Calculated properties

## PbZn<sub>2</sub>Te<sub>3</sub> (Imm2, orthorhombic)
optB88-vdW results
volume: 34.6 Å³/atom

## Zr6Si2P (P-62m)
HSE06 hybrid DFT results
volume: 19.2 Å³/atom

## Ba<sub>3</sub>CaO<sub>4</sub> (Cmmm, orthorhombic)
DFT (PBEsol) results
calculated band gap: 1.69 eV

## magnesium tin nitride (MgSnN<sub>2</sub>) (Cm, monoclinic)
r2SCAN meta-GGA results
remark: doubtful
hole mass (harmonic mean over directions): 1.464 m_e

## potassium tetrafluorogallate (KGaF<sub>4</sub>) (P4/mmm, tetragonal)
PET-MAD-S 1.6 (machine-learned potential) results
remark: doubtful: the cell is unstable against strain in DFT
elastic constant C11: 170.8 GPa
elastic constant C12: 15.75 GPa
elastic constant C13: 21.29 GPa
elastic constant C33: 106.3 GPa
elastic constant C44: -9.74 GPa

## Hf<sub>2</sub>SnSSe<sub>5</sub> (P3m1, trigonal), uniaxial [11-20] strain of +0.8%
rVV10 results
remark: without LO-TO splitting
highest zone-center phonon frequency: 278 cm-1

## Ca<sub>3</sub>PF<sub>3</sub> (P2<sub>1</sub>/m, monoclinic)
DFT (PBEsol) results
remark: without LO-TO splitting
highest zone-center phonon frequency: 479 cm-1

## Ga<sub>4</sub>BP<sub>5</sub> (I-4, tetragonal)
r2SCAN meta-GGA results
mean electron effective mass: 0.32 m_e